First-principles data

* beta-Si3N4 (P63/m), Al on Si's site next to Si on N's site, on the N site with 3 Si neighbours at a mean 1.74 Å, net spin 1 μB at charge -1 and 0 μB at charge -2: DD-r2SCAN (remark: one charge is never the lowest (negative U); the pair isn't bound at some charges; such values missed their lab check) vertical emission energy for recombination of a conduction band electron with the defect in charge state -1 1.84 eV, vertical excitation energy from the defect level to the CBM, initial charge state -2 3.90 eV, vertical emission energy for radiative capture of a hole by the defect in charge state -2 3.06 eV, vertical absorption energy for exciting a valence band electron to the defect at charge -1 5.11 eV
* zinc-blende CdTe (F-43m), Mo on Cd's site, net spin 3 μB at charge +1 and 4 μB at charge 0: HISS (remark: such values missed their lab check) vertical emission energy for recombination of a conduction band electron with the defect in charge state +1 0.68 eV, vertical excitation energy from the defect level to the CBM, initial charge state 0 1.35 eV, vertical emission energy for radiative capture of a hole by the defect in charge state 0 0.50 eV, vertical absorption energy for exciting a valence band electron to the defect at charge +1 1.17 eV
* BN (F-43m), V_{N} center, net magnetization 1 μB (q = +2), 0 μB (q = +1): HSE (remark: such energies were too low in their lab check) vertical emission energy for recombination of a conduction band electron with the defect in charge state +2 4.12 eV, vertical absorption energy for exciting a valence band electron to the defect at charge +2 1.67 eV
* beta-Ga2O3 (C2/m), Ca on Ga's site next to a vacancy of O, on the Ga site with 4 O neighbours at a mean 1.84 Å and the O site with 3 Ga neighbours at a mean 1.91 Å, net spin 1 μB at charge +2 and 0 μB at charge +1, in a metastable form at charge +1: r²SCAN (remark: one charge would lose its carrier to a band; such energies were too low in their lab check) vertical emission energy for recombination of a conduction band electron with the defect in charge state +2 2.10 eV
* monoclinic HfO2 (P21/c), Si on Hf's site next to W on Hf's site, net spin 1 μB at charge +1 and 2 μB at charge 0, in a metastable form at charge +1: r²SCAN (remark: the host also self-traps holes; such energies were too low in their lab check) vertical emission energy for radiative capture of a hole by the defect in charge state 0 1.85 eV, vertical absorption energy for exciting a valence band electron to the defect at charge +1 3.53 eV
* anatase TiO2, Fe_{Ti} center, net magnetization 3 μB (q = +1), 4 μB (q = 0): r²SCAN (remark: the same atoms are lower as another defect; the host also self-traps holes; such energies were too low in their lab check) vertical emission energy for radiative capture of a hole by the defect in charge state 0 0.09 eV, vertical absorption energy for exciting a valence band electron to the defect at charge +1 1.84 eV
* ordered Hf0.5Zr0.5O2 (Pc), Sc_{Hf}-V_{O} complex, O site, 2 Hf + 2 Zr neighbours at a mean 2.19 Å, net moment 0 μB at charge -1 and 1 μB at charge -2: HSE (remark: the pair isn't bound at some charges; the host also self-traps holes; such energies were too low in their lab check) vertical emission energy for radiative capture of a hole by the defect in charge state -2 4.51 eV
* InP, Re_{In} center, net magnetization 2 μB (q = +2), 1 μB (q = +1): r²SCAN (remark: such energies were too low in their lab check) vertical emission energy for recombination of a conduction band electron with the defect in charge state +2 0.85 eV, vertical excitation energy from the defect level to the CBM, initial charge state +1 1.03 eV, vertical absorption energy for exciting a valence band electron to the defect at charge +2 0.18 eV
* 4H-SiC (P63mc), C_{Si}-F_{i} complex, at the h site of Si, total magnetic moment 0 μ_B for q = +1 and 1 μ_B for q = 0: HSE (remark: one charge is never the lowest (negative U); such energies were too low in their lab check) vertical emission energy for recombination of a conduction band electron with the defect in charge state +1 0.62 eV, vertical excitation energy from the defect level to the CBM, initial charge state 0 1.85 eV, vertical emission energy for radiative capture of a hole by the defect in charge state 0 1.29 eV, vertical absorption energy for exciting a valence band electron to the defect at charge +1 2.52 eV
* α-Al2O3, C_{O} center, net magnetization 1 μB (q = +1), 2 μB (q = 0): DD-r2SCAN (remark: one charge is never the lowest (negative U); a lower electronic state was found; such values missed their lab check) vertical emission energy for recombination of a conduction band electron with the defect in charge state +1 1.05 eV, vertical excitation energy from the defect level to the CBM, initial charge state 0 8.33 eV, vertical emission energy for radiative capture of a hole by the defect in charge state 0 1.81 eV, vertical absorption energy for exciting a valence band electron to the defect at charge +1 9.10 eV
* Si, Au_{Si}-N_{Si} complex, net magnetization 1 μB (q = +1), 2 μB (q = 0): DD-r2SCAN (remark: the spin is unsure; such values missed their lab check) vertical emission energy for recombination of a conduction band electron with the defect in charge state +1 0.87 eV, vertical excitation energy from the defect level to the CBM, initial charge state 0 1.08 eV, vertical emission energy for radiative capture of a hole by the defect in charge state 0 0.07 eV, vertical absorption energy for exciting a valence band electron to the defect at charge +1 0.28 eV
* zinc-blende GaAs (F-43m), Tc on Ga's site, net spin 1 μB at charge +1 and 0 μB at charge 0: r²SCAN (remark: such energies were too low in their lab check) vertical emission energy for recombination of a conduction band electron with the defect in charge state +1 0.85 eV, vertical absorption energy for exciting a valence band electron to the defect at charge +1 0.10 eV
* InGaZnO4 (P2/m), Li_{Zn}-N_{O} complex, ordered cation arrangement, at the O site with 2 Ga and 2 Zn nearest neighbours, mean distance 2.03 Å, net magnetization 1 μB in charge state +3 and 2 μB in charge state +2, metastable structure in charge state +3: DD-r2SCAN (remark: it has rearranged away from the named sites; one charge is never the lowest (negative U); such values missed their lab check) vertical emission energy for recombination of a conduction band electron with the defect in charge state +3 2.12 eV, vertical absorption energy for exciting a valence band electron to the defect at charge +3 1.96 eV
* GaP, Rh_{Ga} center, net magnetization 3 μB (q = -1), 2 μB (q = -2): r²SCAN (remark: such energies were too low in their lab check) vertical emission energy for recombination of a conduction band electron with the defect in charge state -1 0.16 eV, vertical excitation energy from the defect level to the CBM, initial charge state -2 0.51 eV, vertical emission energy for radiative capture of a hole by the defect in charge state -2 1.33 eV, vertical absorption energy for exciting a valence band electron to the defect at charge -1 1.68 eV
* m-ZrO2, vanadium-on-Zr substitution, net magnetization 1 μB (q = 0), 2 μB (q = -1): HISS (remark: the host also self-traps holes; such values missed their lab check) vertical emission energy for radiative capture of a hole by the defect in charge state -1 1.40 eV, vertical absorption energy for exciting a valence band electron to the defect at charge 0 4.23 eV
* tetragonal SrTiO3, Ag_{Ti} center, net magnetization 0 μB (q = +1), 1 μB (q = 0): DD-r2SCAN (remark: the same atoms are lower as another defect; one charge is never the lowest (negative U); depends on the cell's size; may include a distortion of the host itself; such values missed their lab check) vertical emission energy for recombination of a conduction band electron with the defect in charge state +1 1.49 eV, vertical excitation energy from the defect level to the CBM, initial charge state 0 3.61 eV, vertical emission energy for radiative capture of a hole by the defect in charge state 0 0.14 eV, vertical absorption energy for exciting a valence band electron to the defect at charge +1 2.26 eV
* 2H-MoS2, Ti_{Mo} center, net magnetization 0 μB (q = 0), 1 μB (q = -1): r²SCAN (remark: such energies were too low in their lab check) vertical emission energy for recombination of a conduction band electron with the defect in charge state 0 0.90 eV, vertical excitation energy from the defect level to the CBM, initial charge state -1 0.91 eV, vertical emission energy for radiative capture of a hole by the defect in charge state -1 0.08 eV, vertical absorption energy for exciting a valence band electron to the defect at charge 0 0.09 eV
* GaN, F_{N}-Ge_{Ga} complex, net magnetization 1 μB (q = +2), 0 μB (q = +1): HISS (remark: one charge is never the lowest (negative U); the pair isn't bound at some charges; such values missed their lab check) vertical emission energy for recombination of a conduction band electron with the defect in charge state +2 1.07 eV, vertical excitation energy from the defect level to the CBM, initial charge state +1 3.27 eV, vertical emission energy for radiative capture of a hole by the defect in charge state +1 0.79 eV, vertical absorption energy for exciting a valence band electron to the defect at charge +2 2.99 eV
* AlN, Os_{Al} center, net magnetization 2 μB (q = -1), 3 μB (q = -2): HISS (remark: such values missed their lab check) vertical emission energy for recombination of a conduction band electron with the defect in charge state -1 0.14 eV, vertical absorption energy for exciting a valence band electron to the defect at charge -1 6.48 eV
* MgO (Fm-3m), Co on Mg's site, net spin 1 μB at charge +2 and 0 μB at charge +1: r²SCAN (remark: the spin is unsure; a lower electronic state was found; such energies were too low in their lab check) vertical emission energy for recombination of a conduction band electron with the defect in charge state +2 4.71 eV, vertical absorption energy for exciting a valence band electron to the defect at charge +2 0.98 eV
* sinoite (Si2N2O), Ni_{Si} center, net magnetization 3 μB (q = -1), 2 μB (q = -2): r²SCAN (remark: such energies were too low in their lab check) vertical emission energy for recombination of a conduction band electron with the defect in charge state -1 1.78 eV, vertical excitation energy from the defect level to the CBM, initial charge state -2 3.37 eV, vertical emission energy for radiative capture of a hole by the defect in charge state -2 2.26 eV, vertical absorption energy for exciting a valence band electron to the defect at charge -1 3.85 eV
* zincblende Si0.5Ge0.5, Ir_{Si} center, chemically ordered alloy, total spin moment of 1 μ_B in the 0 charge state and 0 μ_B in the -1 charge state: HISS (remark: the same atoms are lower as another defect; the spin is unsure; such values missed their lab check) vertical emission energy for recombination of a conduction band electron with the defect in charge state 0 0.16 eV, vertical excitation energy from the defect level to the CBM, initial charge state -1 0.56 eV, vertical emission energy for radiative capture of a hole by the defect in charge state -1 0.79 eV, vertical absorption energy for exciting a valence band electron to the defect at charge 0 1.19 eV
* CuAu-I ordered In0.5Ga0.5As (P-4m2), Re_{Ga} center, net magnetization 1 μB (q = +1), 0 μB (q = 0): DD-r2SCAN (remark: such values missed their lab check) vertical emission energy for recombination of a conduction band electron with the defect in charge state +1 0.12 eV, vertical excitation energy from the defect level to the CBM, initial charge state 0 0.26 eV, vertical emission energy for radiative capture of a hole by the defect in charge state 0 0.39 eV, vertical absorption energy for exciting a valence band electron to the defect at charge +1 0.53 eV
* low quartz (SiO2), C_{Si}-F_{O} complex, overall spin moment 1 μB when the defect charge is 0, 0 μB when it is -1, metastable arrangement when it is -1: DD-r2SCAN (remark: it has rearranged away from the named sites; such values missed their lab check) vertical emission energy for recombination of a conduction band electron with the defect in charge state 0 0.11 eV, vertical excitation energy from the defect level to the CBM, initial charge state -1 4.22 eV, vertical emission energy for radiative capture of a hole by the defect in charge state -1 6.36 eV, vertical absorption energy for exciting a valence band electron to the defect at charge 0 10.47 eV
* cubic Y2O3 (Ia-3), Bi on Y's site, on the Y site with 6 O neighbours at a mean 2.28 Å, net spin 1 μB at charge +1 and 0 μB at charge 0: r²SCAN (remark: one charge is never the lowest (negative U); such energies were too low in their lab check) vertical emission energy for recombination of a conduction band electron with the defect in charge state +1 2.69 eV, vertical excitation energy from the defect level to the CBM, initial charge state 0 4.52 eV
* zincblende ZnS, Ag_{Zn} center, net magnetization 1 μB (q = 0), 0 μB (q = -1): DD-r2SCAN (remark: such values missed their lab check) vertical emission energy for recombination of a conduction band electron with the defect in charge state 0 2.87 eV, vertical excitation energy from the defect level to the CBM, initial charge state -1 3.37 eV, vertical emission energy for radiative capture of a hole by the defect in charge state -1 0.57 eV, vertical absorption energy for exciting a valence band electron to the defect at charge 0 1.07 eV
* C (Fd-3m), Ge on C's site next to Mg on C's site, net spin 1 μB at charge +1 and 0 μB at charge 0: HSE (remark: it has rearranged away from the named sites; such energies were too low in their lab check) vertical emission energy for recombination of a conduction band electron with the defect in charge state +1 4.60 eV, vertical excitation energy from the defect level to the CBM, initial charge state 0 4.93 eV, vertical emission energy for radiative capture of a hole by the defect in charge state 0 0.37 eV, vertical absorption energy for exciting a valence band electron to the defect at charge +1 0.69 eV